Simulation summary

crystal, symmetry, system, functional, remark, result
non-crystalline In-Zn oxide of metal composition In:Zn = 2:1, -, "In atom (neighbours O at 2.02, 2.04, 2.29, 2.30 and 2.31 Å; nearest metal Zn at 3.11 Å; 5.12 Å from the defect) at an O vacancy holding one H (charge 0; as H on metal; the missing O was bonded to 3 In; nearest metals In at 1.7 Å, Zn at 2.4 Å, In at 2.5 Å, Zn at 2.5 Å and Zn at 3.2 Å)", r2SCAN, a learned potential made the glass; the structure isn't a minimum in HSE06; it may ionize in a larger cell; this form is never the stable one in HSE06, Ns↑ − Ns↓ in the atom's PAW sphere 0.001 electrons; on-site p spin magnetisation within the PAW radius 0.000 electrons; l = 2 spin population in the atom's PAW augmentation sphere 0.000 electrons
a-In–Ga–Zn–O with cation ratio In:Ga:Zn = 1:3:2, -, "Ga atom (bonded to 4 O at 1.79 to 1.87 Å), defect-free, quenched sample 2", LAK on r²SCAN geometries, such values missed their lab check; a learned potential made the glass, ⁷¹Ga NMR quadrupolar coupling parameter C_Q 15.4 MHz
"thermal ALD of RhSi on Si-terminated MnP-type RhSi(011) (axes b < a < c) from Rh(acac)3, then SiCl4, then H2", -, "doses: 10 Pa for 2 s then 100 Pa for 10 s then 100 Pa for 10 s, with 5 s purges, acac: acetylacetonate", a mean-field microkinetic model on optB88-vdW//rev-vdW-DF2 (worse than guessing on published processes), "this model missed its lab check; growth from the precursor alone may be false; the model has no sink for the precursor's carbon, so any that stays limits growth; self-limited growth, off the film's composition", net areal density of Rh atoms added per cycle at 400 °C 3.3 atoms/nm²; net areal density of Si atoms added per cycle at 400 °C 0.75 atoms/nm²
non-crystalline In-Ga oxide of metal composition In:Ga = 1:5, -, "Ga atom (with a share of the trapped electrons; neighbours O at 1.88, 1.91 and 2.07 Å; nearest metal In at 2.81 Å; 1.28 Å from the defect) at an O vacancy (charge 0; the missing O was bonded to 1 In and 3 Ga; nearest metals Ga at 1.3 Å, In at 2.2 Å, Ga at 2.4 Å, Ga at 3.0 Å and In at 3.5 Å)", LAK ΔSCF on r²SCAN geometries, not checked against measurements; a learned potential made the glass, gallium 2p core-level binding energy minus its mean value in the film without defects -0.51 eV
GaCl3 adsorbed on the hydroxylated (0001) surface of wurtzite ZnO with 5.6 bridging OH per nm², -, "coverage 0.92 per nm², reacted: split into GaCl2 (on O and Zn) and Cl (on Zn), 1 Ga-Cl bond opened", RPBE-D3//r²SCAN+rVV10, "not checked against measurements; the slab has an unscreened polarization field; counts from the monomer, though the vapour can be largely dimers; other products may be lower", "reactive chemisorption energy, gas-phase reference (negative = exothermic) -3.76 eV"
tungsten silicide WSi2, I4/mmm, "migration of a lattice W atom into a neighboring V_W site, 3.21 Å jump with fractional vector 0, -1, 0", RPBE + a wind-force scattering model, the same calculation in r2SCAN missed its lab check; the scattering model may not suit this case; its sign is often wrong in transition metals, "electromigration wind-force coefficient K, Z*_wind × ρ, with j parallel to the jump vector (negative = force in the direction of electron flow) -2853 micro-ohm cm"
otherwise hydrogen-terminated Si(001) 2x1 surface, -, "reaction SiH3* + H* → SiH2* + H2(g) (elimination from an adsorbed fragment; the group's H leaves with the other site's H) at the two atoms of one dimer (Si-SiH3 and Si-H), 2.36 nm² cell", transition-state theory on RPBE//r²SCAN+rVV10, not checked against measurements, lg(k/s⁻¹) at 400 °C -4.6; lg(k/s⁻¹) at 600 °C -0.1; lg(k/s⁻¹) at 800 °C 2.7; lg(k/s⁻¹) at 1000 °C 4.6
an isolated pair of neutral Cd and Lu atoms, -, "lowest electronic state found, spin-unrestricted", scalar-relativistic r²SCAN, -, ⟨S²⟩ at 0.4 Å 3.76; ⟨S²⟩ at 0.45 Å 8.76; ⟨S²⟩ at 0.5 Å 8.76; ⟨S²⟩ at 0.6 Å 8.75; ⟨S²⟩ at 0.7 Å 3.87; ⟨S²⟩ at 0.8 Å 3.77
Cu, Fm-3m, "in compression along [100], other stresses relaxed", r2SCAN, -, length of the most stretched Cu–Cu bond at 0% compressive strain 2.527 Å; length of the most stretched Cu–Cu bond at 0.8% compressive strain 2.535 Å; length of the most stretched Cu–Cu bond at 2% compressive strain 2.549 Å; length of the most stretched Cu–Cu bond at 4% compressive strain 2.573 Å; length of the most stretched Cu–Cu bond at 6% compressive strain 2.599 Å; length of the most stretched Cu–Cu bond at 7% compressive strain 2.613 Å
amorphous InGaZnO4, -, "O atom (bonded to 2 In, 1 Ga and 1 Zn at 1.84 to 2.41 Å), defect-free, quenched sample 3", r2SCAN, such values missed their lab check; a learned potential made the glass, C_Q(¹⁷O) -3.37 MHz; EFG asymmetry parameter η 0.33
decomposition of surface-bound SiClCH3 to surface-bound CH3 and SiCl on silicon-terminated NiSi2(111), -, -, harmonic transition-state theory on optB88-vdW//rev-vdW-DF2, the same calculation in rev-vdW-DF2 missed its lab check on barriers, "log₁₀ of the forward rate constant kf (s⁻¹) at 200 °C -1.8; log₁₀ of the forward rate constant kf (s⁻¹) at 300 °C 0.7; log₁₀ of the forward rate constant kf (s⁻¹) at 400 °C 2.4; log10 of the reverse rate constant in s⁻¹ at 300 °C, per site at unit coverages -0.7"
3C-SiC, F-43m, "B on C's site, charge -1, no free-carrier scattering", PBEsol (partly with r²SCAN force constants) + T-matrix and Boltzmann transport, the same calculation in r2SCAN missed its lab check on dopants that give free carriers; the defect's scattering is probably a little low; the change in the bonds probably reaches beyond the atoms calculated, lattice contribution to the thermal conductivity at 300 K with 1 × 10¹⁷ defects per cm³ 483 W m⁻¹ K⁻¹; lattice thermal conductivity at 300 K for a defect concentration of 1 × 10¹⁸ cm⁻³ 482 W m⁻¹ K⁻¹; lattice thermal conductivity at 300 K for a defect concentration of 1 × 10¹⁹ cm⁻³ 476 W m⁻¹ K⁻¹; lattice thermal conductivity at 300 K for a defect concentration of 1 × 10²⁰ cm⁻³ 426 W m⁻¹ K⁻¹; phonon thermal conductivity at 300 K and a defect density of 1 × 10²¹ cm⁻³ 276 W m⁻¹ K⁻¹
host Si-O bond close to the interface of an amorphous HfO2 film on amorphous SiO2, -, "1.3 Å into the amorphous SiO2 from interface 1, total charge 0, reaction: Si-O + H2 → Si-H + H-O", r2SCAN, one path at one site in one model; not checked against measurements, initial-state energy relative to the isolated neutral site and gas-phase H2 0.00 eV; ETS relative to neutral site + H2(g) 3.96 eV
first transition state in the aqueous oxidation of the Si-Ge bond of Si(OSiH3)2(GeH3)-GeH3 (a cluster model of SiGe under its native oxide) by peracetic acid, -, "3 further explicit waters, etchant at 1 mol/L, multistep oxidation; at this point: Si-O forms and H transfer", ωB97M-V/SMD//B3LYP-D4, -, Si-Ge Wiberg bond order (bond to the leaving group) 0.91; IAO-derived charge of the silicon center 1.09 e; IAO atomic charge on the departing Ge atom 0.18 e; forming-bond Si–O Wiberg index 0.24
a-In–Ga–Zn–O with cation ratio In:Ga:Zn = 2:1:2, -, "O atom (bonded to 2 In and 1 Zn at 1.97 to 2.13 Å), defect-free, quenched sample 3", r2SCAN, such values missed their lab check; a learned potential made the glass, C_Q(¹⁷O) 4.02 MHz; EFG asymmetry parameter η 0.37
the sublimation 1/2 Ru2(C5H4Me)2(CO)4(s) → RuC8H7O2(g), -, "molecular crystal, space group P21/c, 2 formula units per primitive cell", rev-vdW-DF2, this method missed its lab check on differences between like compounds; this functional's sublimation energies depend on the pseudopotentials, "magnitude of the static lattice energy (vibrations neglected) 197.6 kJ/mol; subl. enthalpy (298 K, ΔE_static − 2RT approximation) 192.6 kJ/mol"